Simulation summary

Calculations on 6-atom Ir nanocluster on ML h-BN (putative global minimum, unreacted with the surface) with HSE06+D3(BJ)//r2SCAN+rVV10 (remark: the same calculation in r2SCAN+rVV10 missed its lab check) yield a binding energy per atom relative to isolated adatoms (positive = bound) of 3.06 eV, an average energy per atom needed to remove all atoms of the cluster from the surface to vacuum as free atoms of 3.84 eV and a ΔE of fission into supported clusters of size 4 and 2 of 5.04 eV.
With PBEsol, we obtain for a supported Cu_3 cluster on bare InP(110) (putative global minimum, unreacted with the surface) (remark: the same calculation in r2SCAN+rVV10 missed its lab check; an atom lies within the surface; may include a change of the surface itself; includes the cost of raising sunken adatoms to the surface; rests on an intact structure that is metastable against reacting with the surface; the flat form isn't level) a binding energy per atom relative to isolated adatoms (positive = bound) of 0.37 eV and an energy to remove one atom from the cluster as an isolated adatom of 0.33 eV.
With PBEsol, we obtain for Cu4 cluster on Al(111) (putative global minimum, unreacted with the surface) (remark: the same calculation in r2SCAN+rVV10 missed its lab check) a binding energy per atom relative to isolated adatoms (positive = bound) of 0.46 eV, an energy to remove one atom from the cluster as an isolated adatom of 0.64 eV, a formation energy per atom relative to the bulk metal of 0.46 eV, an average energy per atom needed to remove all atoms of the cluster from the surface to vacuum as free atoms of 3.61 eV and a ΔE of fission into supported clusters of size 2 and 2 of 0.93 eV.
Calculations on a 4-atom Cu cluster on bare distorted cubic TaN(100) (putative global minimum, unreacted with the surface) with r2SCAN+rVV10 (remark: this method missed its lab check; the slab's magnetism may be an artefact; a soft, vacancy-free slab, unlike the real crystal) yield a binding energy per atom relative to isolated adatoms (positive = bound) of 0.74 eV, an energy to remove one atom from the cluster as an isolated adatom of 1.07 eV, a formation energy per atom relative to the bulk metal of 1.01 eV, an average energy per atom needed to remove all atoms of the cluster from the surface to vacuum as free atoms of 3.13 eV and a ΔE of fission into supported clusters of size 2 and 2 of 0.99 eV.
With PBEsol, we obtain for Cu_6 on clean rutile TiO2(110) (putative global minimum, unreacted with the surface) (remark: the same calculation in r2SCAN+rVV10 missed its lab check; depends on the slab's thickness) a binding energy per atom relative to isolated adatoms (positive = bound) of 0.65 eV, an energy to remove one atom from the cluster as an isolated adatom of 0.58 eV, a formation energy per atom relative to the bulk metal of 1.28 eV, an average energy per atom needed to remove all atoms of the cluster from the surface to vacuum as free atoms of 2.80 eV, a ΔE of fission into supported clusters of size 4 and 2 of 1.50 eV and a ΔE of fission into supported clusters of size 3 and 3 of 1.35 eV.
Calculations on a 5-atom Ni cluster on bare α-Al2O3(0001) (lowest form found, unreacted with the surface) with rev-vdW-DF2 (remark: the same calculation in r2SCAN+rVV10 missed its lab check; the flat form isn't level) yield a binding energy per atom relative to isolated adatoms (positive = bound) of 1.50 eV, an energy to remove one atom from the cluster as an isolated adatom of 1.93 eV, a formation energy per atom relative to the bulk metal of 1.60 eV and a ΔE of fission into supported clusters of size 3 and 2 of 2.03 eV.
Calculations on Ir2 cluster on W(110) (putative global minimum, unreacted with the surface) with PBEsol (remark: the same calculation in r2SCAN+rVV10 missed its lab check) yield a binding energy per atom relative to isolated adatoms (positive = bound) of 0.03 eV, an energy to remove one atom from the cluster as an isolated adatom of 0.07 eV, a formation energy per atom relative to the bulk metal of -0.08 eV and an average energy per atom needed to remove all atoms of the cluster from the surface to vacuum as free atoms of 8.46 eV.
With r2SCAN+rVV10, we obtain for platinum cluster (n = 4) on a monolayer WSe2 support (putative global minimum, unreacted with the surface) (remark: this method missed its lab check) a binding energy per atom relative to isolated adatoms (positive = bound) of 1.13 eV, an energy to remove one atom from the cluster as an isolated adatom of 2.12 eV, a formation energy per atom relative to the bulk metal of 2.31 eV, an average energy per atom needed to remove all atoms of the cluster from the surface to vacuum as free atoms of 3.80 eV and a ΔE of fission into supported clusters of size 2 and 2 of 3.62 eV.
With PBEsol, we obtain for a 4-atom Cu cluster on bare MgO(100) (lowest form found, unreacted with the surface) (remark: the same calculation in r2SCAN+rVV10 missed its lab check) a binding energy per atom relative to isolated adatoms (positive = bound) of 1.16 eV, an energy to remove one atom from the cluster as an isolated adatom of 1.84 eV, a formation energy per atom relative to the bulk metal of 1.69 eV, an average energy per atom needed to remove all atoms of the cluster from the surface to vacuum as free atoms of 2.39 eV and a ΔE of fission into supported clusters of size 2 and 2 of 1.41 eV.
Calculations on Ru_6/graphene (putative global minimum, unreacted with the surface) with rev-vdW-DF2 (remark: the same calculation in r2SCAN+rVV10 missed its lab check) yield a binding energy per atom relative to isolated adatoms (positive = bound) of 2.32 eV, a formation energy per atom relative to the bulk metal of 3.01 eV, an average energy per atom needed to remove all atoms of the cluster from the surface to vacuum as free atoms of 4.15 eV, a ΔE of fission into supported clusters of size 4 and 2 of 4.78 eV and a ΔE of fission into supported clusters of size 3 and 3 of 4.79 eV.
With RPBE, we obtain for a 3-atom Rh cluster on Ru(0001), with a full layer of H in fcc hollows (lowest form found, including any reaction with the surface) (remark: the same calculation in r2SCAN+rVV10 missed its lab check; it reacts with the surface, and a lower structure may well be missing) a binding energy per atom relative to isolated adatoms (positive = bound) of 0.62 eV, a formation energy per atom relative to the bulk metal of 0.83 eV and an average energy per atom needed to remove all atoms of the cluster from the surface to vacuum as free atoms of 4.16 eV.
Calculations on a 2-atom Mo cluster on bare TiN(111), ending in Ti (lowest form found, unreacted with the surface) with PBEsol (remark: the same calculation in r2SCAN+rVV10 missed its lab check; includes a change of the slab's own moment; the program warned about an electronic state; the slab's magnetism may be an artefact) yield a binding energy per atom relative to isolated adatoms (positive = bound) of 0.80 eV, an energy to remove one atom from the cluster as an isolated adatom of 1.59 eV, a formation energy per atom relative to the bulk metal of 1.26 eV and an average energy per atom needed to remove all atoms of the cluster from the surface to vacuum as free atoms of 5.86 eV.